Calculated properties

[r²SCAN] a Ga vacancy near the interface of SiO2 on the polar faces of Al0.25Ga0.75N, 3.2 Å into the Al0.25Ga0.75N from interface 1, the metal face, (0001), of Al0.25Ga0.75N against SiO2, at a site bonded to 4 N (remark: one site in one model; not converged with the cell's size; the same calculation in HSE06 missed its lab check): -2/-3 CTL relative to the Al0.25Ga0.75N VBM = 2.35 eV
[TASK] interstitial H near the interface of Si3N4 on the polar faces of Al0.25Ga0.75N, 2.0 Å into the Al0.25Ga0.75N from interface 2, the N face, (000-1), of Al0.25Ga0.75N against Si3N4, bonded to 1 N at charge +1, bonded to 3 Al at charge -1 (remark: one site in one model; the same calculation in HSE06 missed its lab check): +1/-1 CTL relative to the Al0.25Ga0.75N VBM = 2.72 eV
[HISS] interstitial H near the interface of Al2O3 on Al0.25Ga0.75N(0001), 2.1 Å into the amorphous Al2O3 from interface 2, the N face, (000-1), of Al0.25Ga0.75N against Al2O3, bonded to 1 O at charge +1, bonded to 2 Al at charge -1 (remark: one site in one model; a metastable level in HSE06; its depth differs with its charge; the same calculation in HSE06 missed its lab check): 0/-1 CTL relative to the Al0.25Ga0.75N VBM = 1.72 eV